Calculated properties

| Formula | Symmetry | System | lab value | Functional | Electron affinity χ [eV] |
|---|---|---|---|---|---|
| Al2O3 | - | slab model of the (0001) surface, thickness of about 9 Å, with substitution of the outermost Al by Ga | - | SCAN | 2.16 |
| ZrSiC2 | P63mc | (10-10) surface, 8.6 Å film | - | HSE06@PBE | 2.67 |
| Ga2BAs3 | P3m1 | (11-20) surface, 7.7 Å film | - | PBE+D3(BJ) | 4.21 |
| (11-20)-oriented GaBN2 surface | P3m1 | film thickness 5.7 Å | - | r²SCAN | 3.10 |
| (110)-oriented chalcopyrite GaAlP2 surface | - | film thickness 7.7 Å | - | PBEsol | 4.38 |
| (110)-oriented NaS2 surface | I-42d | film thickness 6.9 Å | - | PBE+D3 | 3.34 |
| alpha-quartz SiO2 | P3221 | (0001) surface, 10.9 Å film | SiO2 (phase not stated): electron affinity 0.9 eV | r²SCAN | 4.21 |
| GaTe | - | two-dimensional structure | - | SCAN | 4.00 |
| (11-20)-oriented In2GaAs3 surface | P3m1 | film thickness 4.2 Å | - | LDA | 3.75 |
| Ge4Si | C2/m | (100) surface, 17.2 Å film, hydrogen-capped | - | PBEsol | 3.75 |
| (11-20)-oriented MgSiN2 surface | P3m1 | film thickness 7.7 Å | - | r²SCAN | 2.79 |
| (11-20)-oriented Zn3SeTe2 surface | P3m1 | film thickness 8.4 Å | - | RPBE | 3.27 |